Simulation summary

hybrid DFT (HSE06) run on an O vacancy with added N near the interface of amorphous Al2O3 on amorphous InGaZnO4, 2.5 Å into the amorphous InGaZnO4 from interface 2 (remark: one site in one model; the defect moves or rebonds away from this site; an unsure charge correction; this method missed its lab check) finished: defect level (+5/+4) above EV of a-InGaZnO4 = 1.34 eV
HISS run on O vacancy decorated with 2 H atoms near the amorphous SiO2/amorphous InGaZnO4 interface, 2.2 Å into the a-InGaZnO4 from interface 2 (remark: one site in one model; one charge is only metastable; the glass itself may hold the carrier; the passivant doesn't stay bonded at the defect; a nearby site is lower; a lower state of another sort isn't counted; includes a wider rearrangement of the stack; an unsure charge correction; the same calculation in HSE06 missed its lab check) finished: defect level (+4/+3) above EV of a-InGaZnO4 = 4.28 eV